{"compound": "La2Pd2O7", "space_group": "Fd-3m", "method": "HSE06 hybrid DFT", "computed direct gap Eg^dir [eV]": 2.53}
{"compound": "Zr3Al3C", "space_group": "Fd-3m", "system": "compare: mixture", "method": "BEEF-vdW", "energy of formation ΔEf at the BEEF-vdW level [eV/atom]": -0.570, "σ(ΔEf) over the BEEF-vdW ensemble [eV/atom]": 0.060, "ensemble spread of the energy of decomposition into competing phases [meV per atom]": 15, "fraction of the ensemble in which it is lower in energy than the mixture of competing phases [%]": 0.00}
{"compound": "Ca5MnO6", "space_group": "C2/m", "method": "HSE06 hybrid DFT", "highest magnetic moment on any atom [μ_B]": 4.37, "magnetic polarization J [T]": 0.00, "energy of the lowest non-ferromagnetic order relative to the ferromagnetic state [meV per magnetic atom]": -5}
{"compound": "In2GeSe4", "space_group": "C2/m", "method": "HSE06 hybrid DFT", "computed bandgap [eV]": 0.55}